r²SCAN+rVV10 predicts that the band of the rock of CH2 bonded to C and Si (the lower in wavenumber of 2 such; one mode per cell) at the reacting site after the step O-H* + Si(nPr)(OMe)3 → O-Si(nPr)(OMe)2* + MeOH on α-cristobalite SiO2(101) with 4.9 single silanols per nm² (1.6 nm² cell) (remark: the product may have lower forms) has a weight of the assigned motion in the band of 57 %.

r²SCAN+rVV10 gives ZrO2:(La,Nb) in the polar Pca2₁ phase, on 6.25% and 6.25% of cation sites respectively ((001) film at 0% biaxial strain, one quasi-random Zr28La2Nb2O64 cell) an effective coordination number (ECN) of La of 6.9, a mean interatomic distance from La to its bonded neighbors of 2.377 Å, an effective coordination number (ECN) of Zr of 6.7, a mean interatomic distance from Zr to its bonded neighbors of 2.147 Å, an effective coordination number (ECN) of Nb of 6.3 and a mean interatomic distance from Nb to its bonded neighbors of 2.040 Å.